compound	system	functional	remark	result
gas-phase reaction Rh(Me-amd)(C2H4)2 → Rh(C2H4)2 + Me-amd	Me-amd: N,N'-dimethylacetamidinato	CCSD(T)//PBE0-D3(BJ)	not checked against measurements; the program warned about an electronic state	bond dissociation enthalpy at 298 K 361.5 kJ/mol
gas-phase reaction Ir(MeCp)(cod) → Ir(cod) + MeCp	cod: 1,5-cyclooctadiene	CCSD(T)//PBE0-D3(BJ)	not checked against measurements	bond dissociation enthalpy at 298 K 481.8 kJ/mol
gas-phase reaction MnCp(CO)2(N2) → MnCp(CO)(N2) + CO	-	ωB97M(2)//PBE0-D3(BJ)	this method missed its lab check; far from the other functionals	bond dissociation enthalpy at 298 K 277.4 kJ/mol
gas-phase reaction InH2(NEt2) → InH2 + NEt2	-	ωB97M(2)//PBE0-D3(BJ)	not checked against measurements	bond dissociation enthalpy at 298 K 271.3 kJ/mol
gas-phase reaction ZnCl2(OMe2) → ZnCl2 + Me2O	-	CCSD(T)//PBE0-D3(BJ)	not checked against measurements	bond dissociation enthalpy at 298 K 78.0 kJ/mol
the gas-phase reaction Sb(iBu)3 → Sb(iBu)2 + iBu	-	PBE0-D3(BJ)	-	bond dissociation enthalpy at 298 K 231.9 kJ/mol; reaction entropy at 298 K and 1 bar 208 J/(mol K)
the gas-phase reaction ZnH(NMe2) → Zn(NMe2) + H	-	ωB97M(2)//PBE0-D3(BJ)	-	bond dissociation enthalpy at 298 K 344.6 kJ/mol
the gas-phase reaction TaH4 → TaH3 + H	-	PBE0-D3(BJ)	not checked against measurements; spin-orbit coupling is treated only roughly	bond dissociation enthalpy at 298 K 292.2 kJ/mol; reaction entropy at 298 K and 1 bar 115 J/(mol K)